First-principles data

* monoclinic Ca5Au2(001) surface in #15, 11.4 Å thick layer: HSE work function 2.88 eV
* tetragonal TiTe in #129: DFT-LDA density of states within about 0.2 eV of the Fermi level 0.771 states/eV per atom, mean Fermi velocity 2.189 10⁵ m/s
* LiH2N, free-standing 2D crystal: DFT-LDA ionization energy 4.57 eV
* orthorhombic ordered K0.5Li0.5CuBr2 in #23, substitutional Na on the Li site, on 1 of 4 sublattice sites: r²SCAN lattice constant a 6.891 Å, lattice constant b 7.867 Å, lattice constant c 8.368 Å, mean distance from the doped site to its 4 nearest neighbours 2.787 Å, change in volume per atom 1.828 %
* karrooite (MgTi2O5) in Cmcm, Zn substituting for Ti, 1 in 12: GGA-PBEsol substitution energy 9.15 eV
* hexagonal Au2Bi3(0001) surface in #194, 6.7 Å thick layer: rMGGAC work function 4.50 eV
* monoclinic ordered PdSe0.5S1.5 in #7, free-standing 2D crystal, 2-layer: HISS theoretical smallest direct gap 2.401 eV
* trigonal GaAl2N3(10-10) surface in #157, 4.7 Å thick layer: EV93 ionization energy 4.87 eV
* hexagonal Ti4AlGeN2(11-20) surface in #187, 4.5 Å thick layer: HISS (remark: doubtful: it includes the strain energy of another functional's geometry) surface energy 2.20 J/m2
* tetragonal FeGe2 in #140: GGA-PBEsol net moment 0.35 μB/atom
* Fe2HfF8 in I-42m, (110) surface, 3.5 Å film: HSE mean distance to the nearest neighbour 1.895 Å, distance between the film's outermost nuclei 3.542 Å, shortest distance between two atoms 1.777 Å
* Ga3Al2P4Sb in Imm2, (010) surface, 7.9 Å film: GGA-PBEsol theoretical smallest direct gap 0.793 eV
* tetragonal Ti3Ni4As4 in #121, substitutional Sn on the As site (site 2 of 2), on 1 of 12 sublattice sites: TM (remark: doubtful: the moment doesn't fit the electron count, so bands are partly filled on this k-mesh) net spin moment of the cell 0.779 μB, largest spin moment on one atom 0.136 μB
* V5MnFe4 in P4/mmm, (101) surface, 11.1 Å film: GGA-PBEsol net moment 0.26 μB/atom
* Mg4ZrAg5 in P4/mmm, (101) surface, 12.4 Å film: HSE (remark: doubtful) work function 3.78 eV
* CaAgBi in P63mc, (10-10) surface, 4.2 Å film: HSE06+BSE binding energy of the lowest direct exciton 0.517 eV
* monoclinic CuAg3Cd2Ge2S4Se4 in #5: SCAN0 (remark: doubtful: it includes the strain energy of another functional's geometry) energy of mixing from Cu2CdGeS2Se2 and Ag2CdGeS2Se2 in the Fmm2 structure 5.737 meV/atom
* monoclinic Hf2Zr2Al2C5 in #8, substitutional Si on the Al site (4-fold site), on 1 of 6 sublattice sites: r²SCAN density of states within about 0.4 eV of the Fermi level 0.250 states/eV per atom
* monoclinic Sr6AgIn in #12, neutral Ag vacancy defect, 32-atom cell, chemical potentials of the pure elements: r²SCAN defect formation energy 0.56 eV
* monoclinic Rb4Hg2O(010) surface in #12, 4.2 Å thick layer: HSE theoretical band gap 0.00 eV
* tetragonal Y2HfN3 in #139, neutral antisite Hf on the Y sublattice, periodic cell with 30 atoms: HSE density of states within about 0.4 eV of the Fermi level 0.169 states/eV per atom
* trigonal RbMgRhCl6 in #149: HISS (remark: doubtful) hole mass (harmonic mean over directions) 5.980 m_e
* InGa5Al2As8 in R3m, Pb substituting for Al (site 1 of 2), 1 in 6: GGA-PBEsol (remark: doubtful: it relaxed to a cell whose proportions differ from the given one's by over 8%) net spin moment of the cell 0.371 μB, largest spin moment on one atom 0.043 μB
* TiMn2O6 in P-31m, neutral O interstitial, 27-atom cell: HSEsol (remark: not the ground state) theoretical widest gap near the Fermi level 2.126 eV, theoretical gap between filled and empty levels 2.126 eV, net spin moment of the cell 18 μB, largest spin moment on one atom 2.690 μB
* trigonal In5AlP2As4 in #156, neutral As vacancy defect (site 4 of 4), 48-atom cell, chemical potentials of the pure elements: AM05 (remark: doubtful: it includes the strain energy of another functional's geometry) defect formation energy 2.52 eV
* LaAgF4 in P4/mmm: SG4 mean electron mass 0.60 m_e
* rhombohedral Sn3P4(11-20) surface in #166, 4.1 Å thick layer: HISS (remark: doubtful: it includes the strain energy of another functional's geometry) surface energy 0.46 J/m2
* delta′-NbN in #194, substitutional Ge on the Nb site, on 1 of 18 sublattice sites: r²SCAN lattice constant a 2.976 Å, lattice constant c 5.595 Å, mean distance from the doped site to its 6 nearest neighbours 2.348 Å, change in volume per atom 0.685 %
* triclinic Si2Te2I in #2: GLLB-SC (remark: doubtful) mean electron mass 0.76 m_e
* BaPdAgZn, (11-20) film, about 9 Å thick, with Au for the outermost Ag: HSE work function 3.16 eV
* monoclinic Ni5AuAgIn5 in #8: r²SCAN lattice constant a 8.994 Å, lattice constant b 5.372 Å, lattice constant c 8.771 Å
* monoclinic ordered InTe0.375Se0.375S0.25 in #6: HSE06+D3(BJ) theoretical widest gap near the Fermi level 1.139 eV, theoretical gap between filled and empty levels 1.139 eV